Calculated properties

| crystal | symmetry | case | functional | remark | result |
|---|---|---|---|---|---|
| tetragonal AgCa2 | #140 | - | PET-OMat-S (machine-learned potential) | - | bulk modulus 29 GPa |
| trigonal Al2In4PAs5 | #156 | - | hybrid DFT (HSE06) | - | calculated smallest direct gap 1.129 eV |
| tetragonal MgCaCs2As2 | #115 | - | hybrid DFT (HSE06) | - | calculated band gap 1.9 eV |
| triclinic ZrHfBa2Si2O10 | #2 | - | hybrid DFT (HSE06) | - | calculated band gap 5.8 eV |
| orthorhombic PtPd2TcO6 | #65 | - | DFT-LDA | - | calculated band gap 0.0 eV |
| Mg5Se4Te | R3m | - | PET-OMat-S (machine-learned potential) | - | lowest optical phonon at the zone centre (negative if imaginary) 28.95 cm⁻¹ |
| Cd4ZnHgSe6 | P1 | - | PET-OMat-S+D3(BJ) (machine-learned potential) | - | formation energy -0.5 eV per atom |
| cubic Pd2La | #227 | - | optPBE-vdW | without LO-TO splitting | highest zone-center phonon 219 cm⁻¹ |
| monoclinic Ca5SeS3Te | #8 | - | DFT (r2SCAN) | without LO-TO splitting | highest zone-center phonon 262 cm⁻¹ |
| TaInS2 | P-6m2 | - | DFT (PBEsol) | - | electrons' mean free path at 300 K 7.484 nm |
| orthorhombic SnCdCu2S2Te2 | #42 | under an applied pressure of 2 GPa | DFT-LDA | - | density of states within about 0.2 eV of the Fermi level 0.079 states/eV per atom |
| rhombohedral Ga5P2Sb3 | #160 | - | rev-vdW-DF2 | doubtful: it includes the strain energy of another functional's geometry | formation energy -0.2 eV per atom |
| orthorhombic GaInS2Se | #36 | - | DFT-LDA | - | hole mass (harmonic mean over directions) 0.787 m_e |
| BaIn2P2 | R-3m | - | PET-OMAD-S (machine-learned potential) | - | shear modulus (Hill average) 29.51 GPa; Young's modulus (Hill average) 73.96 GPa; elastic constant C11 96.40 GPa; elastic constant C12 24.03 GPa; elastic constant C13 28.82 GPa; elastic constant C33 93.30 GPa |
| Fe5Ni | P4/mmm | - | PET-OMat-S (machine-learned potential) | not the ground state | volume 12 Å³ per atom |
| trigonal Zr3SeTe5 | #156 | biaxially strained by -0.8% in the (0001) plane | rVV10 | without LO-TO splitting | highest zone-center phonon 220 cm⁻¹ |